DFT results

crystal, case, theory, remark, result
interstitial oxygen in amorphous indium gallium zinc oxide (In:Ga:Zn = 5:1:3), "where the defect of charge 0 is a peroxide species, first O coordinated to Zn at 2.03 Å and In at 2.18 and 2.65 Å, second to In at 2.10 and 2.16 Å", HSE06, "a learned potential made the glass; not checked against measurements, and a related check on crystals missed; the RPA puts such levels lower in energy; one site in one model", (0/−2) defect level below the bottom of the conduction band 0.74 eV
fluorine substituting for oxygen in amorphous indium gallium oxide with In:Ga = 1:5, "at an O site with original Ga–O bond lengths of 1.84, 1.84 and 1.92 Å", HISS, a learned potential made the glass; not checked against measurements; one site in one model; one of its charges may have a lower form; it settled at another place or with other bonds; includes a lasting rearrangement of the glass, (+1/−1) defect level below the bottom of the conduction band -0.30 eV
"O_i defect in amorphous In-Zn oxide, cation ratio In:Zn = 5:1", "at a site where it rests at charge 0 as a peroxide ion, with O bonded to In at 2.31 Å, In at 2.36 Å, In at 2.42 Å, and O bonded to Zn at 2.06 Å, In at 2.20 Å, In at 2.39 Å", HSE06, "a learned potential made the glass; not checked against measurements, and a related check on crystals missed; a single hole may be bound too weakly; one site in one model; a lower form of another sort isn't counted", (0/−1) defect level below the bottom of the conduction band -0.27 eV; (−1/−2) defect level below the bottom of the conduction band 0.86 eV
interstitial O₂ molecule in amorphous In-Ga-Zn oxide (In:Ga:Zn = 1:4:1), "next to a void, where at charge 0 it settles as molecular O₂ in the triplet state, one O lacking metal bonds and the other forming a 2.50 Å bond to In", HSE06 (relaxed in HSE06), "a learned potential made the glass; not checked against measurements, and a related check on crystals missed; one site in one model", (0/−2) defect level below the bottom of the conduction band 0.95 eV; (0/−1) defect level below the bottom of the conduction band 1.03 eV; (−1/−2) defect level below the bottom of the conduction band 0.86 eV
Te-I, H at a substitutional site (H(Te)), HSE06, "an unsure finite-size correction; spin-orbit coupling matters here, and is left out; this method missed its lab check", (+1/−1) defect level below the bottom of the conduction band 0.45 eV
O_i in amorphous InGaZnO₄ with a low mass density of 5.53 g/cm³, "site whose relaxed q = 0 state is a peroxy group, bonds in Å: first O to Ga 1.94 and In 2.19, second O to Ga 2.02 and In 2.14", DD-PBE0, "a learned potential made the glass; not checked against measurements, and a related check on crystals missed; a single hole may be bound too weakly; one site in one model", (0/−1) defect level below the bottom of the conduction band 1.03 eV; (−1/−2) defect level below the bottom of the conduction band 2.20 eV; (0/−1) defect level above the top of the valence band 2.49 eV; (−1/−2) defect level above the top of the valence band 1.32 eV